With PBEsol ΔSCF on r2SCAN+rVV10 geometries, we obtain for an N atom (in C6H16NSi; bonded to 2 C and Si, and to Ga of the surface) of reacted SiH3(NiPr2) (split into C6H16NSi (on Ga and O) and H (on Zn)) on bare amorphous InGaZnO4 (coverage 0.86 per nm²) (remark: not checked against measurements; one small patch, and a learned potential made the glass; other products may be lower) a N 1s binding energy shift relative to N bonded to 2 C and Si in gas-phase SiH3(NiPr2) of 1.91 eV.